Calculated properties

When a two-dimensional (2D) nanosheet of Ag1 C1 N1 O1 (space group #11) (thickness 1 layer) is calculated with rVV10, the formation energy is -0.23 eV/atom.
When Cs6 K1 Na1 S4 (space group #121) is calculated with LDA, the formation energy is -1.12 eV/atom.
We ran vdW-DF-cx on Sn1 W3 (space group #223) (remark: doubtful: it includes the strain energy of another functional's geometry) and found that its formation energy is 0.40 eV/atom.
When Cu1 Sc5 Se8 (space group #216) is calculated with mBEEF (remark: doubtful: it includes the strain energy of another functional's geometry), the formation energy is -1.64 eV/atom.